formula & system & method & remark & result \\
\hline
H_i near the a-HfO$_2$/a-InGaZnO$_4$ interface & amorphous HfO$_2$ layer, 5.2 Å away from interface 1, bonded to 1 oxygen when the charge is +1 and to 2 hafnium when it is -1, Fermi level at the top of the valence band of amorphous InGaZnO$_4$, with respect to H$_2$ molecules & r²SCAN & one site in one model; not checked against measurements & defect formation energy in charge state +1 -3.02 eV \\
atomic H on B-precovered Rh(111) (23.8 B/nm²) & surface cell area 1.01 nm² & r2SCAN+rVV10//rev-vdW-DF2 & the same calculation in rev-vdW-DF2 missed its lab check on clean surfaces; the surface itself rearranges; the layer rearranges into a lower form than its reference; the layer has a lower arrangement that the search missed; the slab's lower magnetic state isn't used & formation energy referenced to gas-phase H$_2$ -0.70 eV; adsorption energy difference from the bare surface (positive if weaker) -0.07 eV \\
substitutional F at the O site in a-InGaZnO with In:Ga:Zn = 3:1:1 & replacing O that was bonded to Zn at 1.96, 2.06 and 2.14 Å and In at 2.08 Å, Fermi energy at the conduction band edge, with respect to ½F$_2$ and ½O$_2$ & DD-PBE0 & a learned potential made the glass; not checked against measurements; one site in one model & formation energy in charge state +1 -1.17 eV \\
N dopant at the O site of amorphous In-Zn-O with cation ratio In:Zn = 1:2 & replacing O that was bonded to In at 2.11, 2.13, 2.26 and 2.32 Å, Fermi energy at the conduction band edge, with respect to ½N$_2$ and ½O$_2$ & DD-PBE0 & a learned potential made the glass; not checked against measurements, and a related check on crystals missed; one site in one model; includes a lasting rearrangement of the glass & formation energy in charge state +1 5.28 eV \\
Ge vacancy near the interface of SiO2 on relaxed Si0.75Ge0.25(001) & 7.9 Å into the Si0.75Ge0.25 from interface 1, at a site bonded to 1 Ge + 3 Si, Fermi level at the VBM of Si0.75Ge0.25, against Ge & HISS & one site in one model; not checked against measurements & defect formation energy in charge state +2 4.42 eV; defect formation energy in charge state +1 4.20 eV; defect formation energy in charge state 0 4.56 eV; defect formation energy in charge state -1 5.09 eV; defect formation energy in charge state -3 7.90 eV \\
CH$_3$C(N)CH$_2$O on Cu(111) & - & optB88-vdW//rev-vdW-DF2 & the same calculation in rev-vdW-DF2 missed its lab check & formation energy relative to CH$_4$(g), NH$_3$(g), H$_2$O(g) and H$_2$(g) 3.65 eV \\
Ta((CH3)3CN)(N(CH3)2)(NH2) adsorbed on N-terminated ε-TaN(10-11) & - & RPBE//rev-vdW-DF2 & the same calculation in rev-vdW-DF2 missed its lab check & formation energy w.r.t. Ta(s) + CH$_4$(g) + NH$_3$(g) + H$_2$(g) 3.24 eV \\
SiHN(C(CH3)(NCH3))(CH3) adsorbed on Sc/Si-terminated ScSi(010) (axes c < a < b) & - & r2SCAN+rVV10//rev-vdW-DF2 & the same calculation in rev-vdW-DF2 missed its lab check; the program warned about an electronic state & formation energy relative to CH$_4$(g), NH$_3$(g), SiH$_4$(g) and H$_2$(g) 2.86 eV \\